Task: estimate the PBE result for AlCaF6Li (P-31c) (under biaxial strain of +1% in the (0001) plane).
Answer: strain along the (0001) plane normal -0.927 %

Task: estimate the PBE result for FeNi (C2/m) (under biaxial strain of +0.75% in the (100) plane).
Answer: unit cell dimension a 8.299 Å, b-axis length 2.542 Å, unit-cell parameter c 4.422 Å, mass per unit volume 8.290 g/cc, nearest-neighbor distance averaged over all atoms 2.459 Å and distance from iron to the closest atom in its first coordination shell 2.459 Å
Measurements on unstrained FeNi (tetrataenite, P4/mmm) find a density of 8.275 g/cm³ (calculated from cell).

Task: estimate the SevenNet-l3i5 (machine-learned potential) result for Hf4Se5Te3 (Cm) (Cm-type order, 50% pairs of dissimilar atoms) (remark: doubtful: it includes the strain energy of another functional's geometry).
Answer: formation energy from the elements -1.1 eV per atom

Q: What does LAK give for CoFe2O4 (Fd-3m) (under biaxial strain of +1.5% in the (001) plane) (remark: doubtful)?
A: The E_strain is -178.7 meV atom⁻¹ and the avg. in-plane stress (+ = tension) is 2.973 GPa.

Task: estimate the Tersoff (force field) result for GeSi9 (I-4).
Answer: volume per atom 20 Å3/atom

Q: What does PBE give for AgBF4 (Cmcm)?
A: The mass per unit volume is 3.683 g/cc, the nearest-neighbor distance averaged over all atoms is 1.606 Å, the unit cell dimension a is 7.218 Å, the b-axis length is 6.596 Å, the unit-cell parameter c is 7.375 Å and the ⟨d_NN⟩ (Ag site, 8-fold coordination) is 2.647 Å.

Task: estimate the PET-MAD-S 1.6+D3(BJ) (machine-learned potential) result for GaInS2 (R3m).
Answer: formation energy from the elements -0.8 eV per atom

Q: What does r²SCAN give for C2SiV (P63mc) (remark: doubtful: it includes the strain energy of another functional's geometry)?
A: The formation energy from the elements is 0.0 eV per atom.

Q: What does PBE give for Pt3S4Sn (Pmmm) (remark: doubtful: it includes the strain energy of another functional's geometry)?
A: The formation energy from the elements is -0.3 eV per atom.

Q: What does PBE give for L12 GeNi3 (pressurized to 8 GPa)?
A: The volume per atom is 11 Å3/atom.

Task: estimate the PBEsol result for Ba2LaTaO6 (C2/m) (+2% biaxial strain in the (001) plane).
Answer: volume per atom 16 Å3/atom

Task: estimate the mBJ result for LuBiAl2O6 (R3).
Answer: theoretical bandgap 4.0 eV